{"compound": "MoS2", "system": "sheet, +0.5% biaxial strain in its plane", "method": "PBEsol", "electron affinity (EA) [eV]": 4.26}
{"compound": "PtPdSe2S2", "system": "sheet, +0.5% uniaxial strain along a shortest lattice vector", "method": "PBE", "remark": "doubtful", "electron affinity (EA) [eV]": 4.43}
{"compound": "In₆TeS₅", "system": "2D slab, uniaxial strain ε_xx = -0.75%, x ∥ shortest lattice vector", "method": "r2SCAN+rVV10", "remark": "doubtful", "electron affinity (EA) [eV]": 4.18}
{"compound": "cadmium iodide (CdI₂)", "system": "2D slab, ε_biax = +3% in plane", "method": "r2SCAN", "electron affinity (EA) [eV]": 3.87}
{"compound": "BiSbSe₃", "system": "2D slab", "method": "LDA", "electron affinity (EA) [eV]": 5.23}
{"compound": "zirconium nitride chloride (ZrNCl)", "system": "2D slab, +0.75% in-plane uniaxial strain perpendicular to the shortest lattice vector", "method": "r2SCAN", "electron affinity (EA) [eV]": 4.75}
{"compound": "HfO2", "system": "sheet, +2.4% biaxial strain in its plane", "method": "HSEsol", "electron affinity (EA) [eV]": 2.54}
{"compound": "ordered Hf₀.₅Zr₀.₅SSe", "system": "2D slab, ε_biax = -0.75% in plane", "method": "PBE0@PBE", "electron affinity (EA) [eV]": 4.51}
{"compound": "ordered Sn₀.₇₅Ge₀.₂₅S₂", "system": "2D slab, uniaxial strain ε_xx = +1%, x ∥ shortest lattice vector", "method": "HSE06", "electron affinity (EA) [eV]": 5.21}
{"compound": "ordered W₀.₂₅Mo₀.₇₅O₃", "system": "2D slab, ε_biax = +2% in plane", "method": "r2SCAN", "remark": "doubtful", "electron affinity (EA) [eV]": 6.97}
{"compound": "manganese bismuth sulfide (MnBi₂S₄)", "system": "2D slab, ε_biax = +1% in plane", "method": "HSE06", "electron affinity (EA) [eV]": 4.53}
{"compound": "Bi2Te3", "system": "sheet, +3% uniaxial strain along a shortest lattice vector, other dimensions held", "method": "HSE06@PBE", "electron affinity (EA) [eV]": 4.42}
{"compound": "indium monosulfide (InS)", "system": "2D slab, keeping the InSe lattice", "method": "PBE0@PBE", "electron affinity (EA) [eV]": 3.12}
{"compound": "MoSSe", "system": "2D slab, ε_biax = +2% in plane", "method": "PBE", "remark": "doubtful", "electron affinity (EA) [eV]": 4.77}
{"compound": "chromium triiodide (CrI₃)", "system": "2D slab", "method": "LDA", "electron affinity (EA) [eV]": 4.81}
{"compound": "ZrPtS₂Se₂", "system": "2D slab, uniaxial strain ε_xx = +1.5%, x ∥ shortest lattice vector", "method": "PBEsol", "remark": "doubtful", "electron affinity (EA) [eV]": 5.21}